Calculated properties

When Ti_i in amorphous In2O3 (charge q = +4, EF − E_VBM = Eg/2, mean of the per-cell minimum-energy sites) is calculated with r2SCAN meta-GGA (remark: not checked against measurements; a learned potential made the glass), the incorporation energy with respect to bulk Ti is -9.56 eV and the solution energy relative to an isolated Ti atom is -14.21 eV.
When Br_i diffusion in CuAu-I ordered In0.5Ga0.5As [P-4m2] (an ordered alloy, path: the lowest for long-range travel within one plane, charge -1) is calculated with DFT (PBEsol) (remark: not checked against measurements), the lowest eigenvalue of the saddle-point elastic dipole tensor relative to the orientation-averaged ground state (positive for lattice expansion) is -2.6 eV, the middle eigenvalue of ΔP = P_saddle − ⟨P_ground state⟩, with ⟨ ⟩ the average over orientations (positive for lattice expansion) is 0.9 eV and the largest eigenvalue of ΔPij = Pij(saddle) − ⟨Pij(ground state)⟩ averaged over orientations (positive for lattice expansion) is 11.3 eV.
When the fragmentation of adsorbed Al(CH3)2 into Al(CH3) and CH3 adspecies on Al-terminated Ni2Al3(10-11) is calculated with optB88-vdW//rev-vdW-DF2 (remark: this method puts whole depositions too far uphill), the ΔE_rxn (species adsorbed separately) is -0.70 eV.
When the gas-phase ion-pair formation e⁻ + HNsBu2 → CH3CH2CHNHCH(CH3)CH2CH3⁺ + CH3⁻ + e⁻ (parent molecule: di-sec-butylamine) is calculated with CCSD(T)//ωB97X-D3(BJ) (remark: not checked against measurements), the thermochemical reaction threshold ΔE(0 K) is 8.34 eV.
When a scandium substitutional on titanium in anatase (TiO2) (charge 0, spin 1/2, about C2v symmetry, nucleus: Ti with 6 O at 1.83 to 2.09 Å, 2.09 Å from the atom with the most spin, mean of 2 alike) is calculated with HSE06 hybrid DFT (remark: a lower, rearranged state exists), the principal value of A(⁴⁷Ti) with the smallest magnitude is 2.65 MHz, the principal value of A(⁴⁷Ti) with the second-largest magnitude is 3.12 MHz, the largest-magnitude principal value of the ⁴⁷Ti hyperfine tensor is 3.24 MHz and the core-polarization contribution to the ⁴⁷Ti isotropic hyperfine coupling is -1.10 MHz.
We ran rev-vdW-DF2 on an ordered monolayer of the amine C8H19N (R-NH2 → RNH2*, R = octyl) on bare Cu(110) (3.72 molecules per nm², 1 per cell) (remark: not checked against measurements; a thicker slab binds a little more weakly) and found that its grafting energy per molecule from the vapour onto the ungrafted surface (favourable when negative) is -1.47 eV and its monolayer formation energy per unit area from the uncoated surface and the gas (negative if favourable) is -5.5 eV/nm².
We ran harmonic transition-state theory on rev-vdW-DF2 on the reaction Co(tmeda)Cl2* → CoCl2* + tmeda* on Si-terminated CoSi2(111) precovered with 8.1 H per nm² (1.49 nm² cell, tmeda: tetramethylethylenediamine) (remark: this method missed its lab check on clean surfaces' barriers; the layer has a lower arrangement that the search missed; may be too fast, as any rise to the separated fragments isn't counted) and found that its base-10 logarithm of the reaction probability per incident gas molecule at 300 °C, if not blocked by the layer is 0.0.
We ran HSE06 hybrid DFT on the lithium-nitrogen pair (Li_Zn–N_O) in Ga1 In1 O4 Zn1 [P2/m] (cation-ordered structure, O site coordinated by 2 Ga + 2 Zn (mean distance 2.03 Å), total magnetic moment 1 μB for q = -1 and 0 μB for q = -2) (remark: the pair isn't bound at some charges; such values missed their lab check) and found that its E(q = -1, Req of q = -2) − E(q = -1, Req of q = -1) is 1.59 eV, its S (q = -1, from the q = -2 geometry) is 73, its ħΩ (charge -1, -1/-2 configuration coordinate) is 19 meV, its E(q = -2, Req of q = -1) − E(q = -2, Req of q = -2) is 1.19 eV, its S (q = -2, from the q = -1 geometry) is 47 and its ħΩ (charge -2, -1/-2 configuration coordinate) is 22 meV.